crystal  space group  system  theory  result
ZnCoTiP3O12  R3c  -  r²SCAN+U  nearest neighbours (P–O) 1.51 Å; nearest neighbours (Ti–O) 1.87 Å; nearest neighbours (Co–O) 1.90 Å; nearest neighbours (Zn–O) 2.11 Å
IrRhSr2N2  Pmmm  Ir-193 Moessbauer spectrometry  DFT (r2SCAN)  isomer shift against Ir metal (Ir) 1.92 mm/s
Zn2Ag2La3Si4  Immm  -  DFT (r2SCAN)  plasma frequency 3.05 eV; rms Fermi velocity 3.99 ×10⁵ m/s; resistivity times mean free path 23.3 ×10⁻¹⁶ Ω m²; lowest plasma frequency 2.72 eV; highest plasma frequency 3.29 eV; resistivity times mean free path along best axis 20.0 ×10⁻¹⁶ Ω m²
CdMgSi2As4  I-4  -  r²SCAN shifted to the HSE06 gap  refractive index at 589 nm (across c) 3.64; refractive index at 589 nm (along c) 3.67